Formula, Space group, System, Theory, Remark, Result
Si₅C₃Ge₂, C2, "(100) surface plane, film thickness 7.6 Å", PBEsol, -, mean nearest-neighbour (NN) spacing 1.971 Å; geometric slab thickness excluding atomic radii 6.658 Å; separation of the closest pair of atoms 1.788 Å
Cs₂AuCuO₂, C2/m, "point defect Zn(Cu), 1/6 substitution", PBEsol, "doubtful: the moment doesn't fit the electron count, so bands are partly filled on this k-mesh", total magnetization of the cell 0.514 Bohr magnetons; highest spin magnetic moment among all atomic sites 0.032 Bohr magnetons
HfTiGe₂O₈, Immm, "point defect Vac(O)⁰ (next to 1 Ge, 1 Hf and 1 Ti), pure-element reservoirs, 36-atom supercell", PW91, doubtful: it includes the strain energy of another functional's geometry, defect formation enthalpy ΔHf 4.63 eV
Si₂CGe, P3m1, "point defect B(C) (site 2 of 2), with 25% boron", r2SCAN, -, DOS within ~0.4 eV of EF 0.131 states/eV per atom
Ta₂VC₃, P3̄m1, "point defect Va(Ta)⁰, 24-atom simulation cell", PBEsol, -, DOS within ~0.4 eV of EF 0.335 states/eV per atom
InGa₂Al₂AsP₄, Cm, -, WC, doubtful: it includes the strain energy of another functional's geometry, mixing enthalpy with respect to Cm InGa₂Al₂As₅ and Cm InGa₂Al₂P₅ 4.448 meV/atom
w-boron nitride, P6₃mc, "(101̄0) surface plane, film thickness 11.1 Å", PET-OMAD-S (machine-learned potential), -, E_surf 2.28 J/m²
wurtzite boron phosphide, P6₃mc, "(112̄0) surface plane, film thickness 14.4 Å", PBE+D4, -, E_surf 2.12 J/m²
fluorite-type cobalt disilicide, Fm3̄m, "point defect Nᵢ⁰, 24-atom simulation cell, Si-rich chemical potentials", PBE, -, defect formation enthalpy ΔHf 1.62 eV
AlAs (aluminum arsenide), -, "(110)-cut slab, around 8 Å in thickness", BLYP, -, electron affinity 3.88 eV
δ-gallium selenide, P6₃mc, "2D sheet, 4L", LDA, -, me* 0.12 m_e
TaAl, Cmmm, "(010) surface plane, film thickness 10.5 Å", PBE, -, E_surf 2.00 J/m²
TiNbAlC, P6̄m2, "point defect Si(Al) (next to 6 Al and 6 Nb), 1/8 substitution", PBEsol, -, DOS within ~0.4 eV of EF 0.379 states/eV per atom
hexagonal tantalum disilicide, -, "(0001) surface plane, film thickness 10.9 Å", PBE, -, DOS within ~0.2 eV of EF 0.714 states/eV per atom
Zr2NbCN2, Imm2, -, PET-MAD-S 1.6 (machine-learned potential), without LO-TO splitting, highest Γ-point phonon frequency 590 cm^-1
FeTi₂P₂Cl₂, Cm, "(010) surface plane, film thickness 8.2 Å", PBE, doubtful: it includes the strain energy of another functional's geometry, E_surf 0.58 J/m²